| Crystal | Symmetry | Functional | Mean imaginary part of the interband dielectric function from 800 to 2500 nm |
|---|---|---|---|
| Mg4PtRhSi2 | P-6m2 | r2SCAN meta-GGA | 15 |
| Hf2Ru3Sc | P4/mmm | r2SCAN meta-GGA | 12 |
| AuHfZr | P4/mmm | r2SCAN meta-GGA | 36 |
| GaHfZn | C2/m | r2SCAN meta-GGA | 26 |